## dissociation of adsorbed MoBr2 into MoBr* and Br* on Si-terminated t-MoSi2(112) (tetragonal)
harmonic transition-state theory on rev-vdW-DF2 results
remark: this method missed its lab check on barriers
log10 k_f(200 °C) in s⁻¹: 7.0
log10 k_f(300 °C) in s⁻¹: 8.0
log10 k_f(400 °C) in s⁻¹: 8.7
log10 of the reverse rate constant in s⁻¹ at 300 °C, per site at unit coverages: 7.4

## the reaction cyclo[C(CH3)(SiCl2)CHCHCHCH]* → (MeCp)* + SiCl2* on Si-terminated ZrSi2(021) (axes c < a < b)
harmonic transition-state theory on rev-vdW-DF2 results
remark: this method missed its lab check on barriers
log10 k_f(200 °C) in s⁻¹: 5.9
log10 k_f(300 °C) in s⁻¹: 7.2
log10 k_f(400 °C) in s⁻¹: 8.1
log10 of the reverse rate constant in s⁻¹ at 300 °C, per site at unit coverages: 1.2

## MoH2* → MoH* + H* on Mo(321)
harmonic transition-state theory on optB88-vdW//rev-vdW-DF2 results
remark: the same calculation in rev-vdW-DF2 missed its lab check on barriers
log10 k_f(200 °C) in s⁻¹: 11.5
log10 k_f(300 °C) in s⁻¹: 11.8
log10 k_f(400 °C) in s⁻¹: 12.0
log10 of the reverse rate constant in s⁻¹ at 300 °C, per site at unit coverages: 10.3

## reaction Al(hfac)(CH3)* → Al(CH3)* + hfac* on Rh(111), hfac: hexafluoroacetylacetonate
harmonic transition-state theory on r2SCAN+rVV10//rev-vdW-DF2 results
remark: the same calculation in rev-vdW-DF2 missed its lab check on barriers; the slab's lower magnetic state isn't used
log10 k_f(200 °C) in s⁻¹: -0.7
log10 k_f(300 °C) in s⁻¹: 1.9
log10 k_f(400 °C) in s⁻¹: 3.6
log10 of the reverse rate constant in s⁻¹ at 300 °C, per site at unit coverages: 11.2